First-principles data

At the r2SCAN+rVV10 level, epitaxial Pd strained to the in-plane lattice of V(110) (remark: this method missed its lab check on wetting; the slab's magnetism may be an artefact) shows an overlayer-to-subsurface energy difference per atom, E_sub − E_surf, for the first ML capped by one substrate layer of 0.91 eV.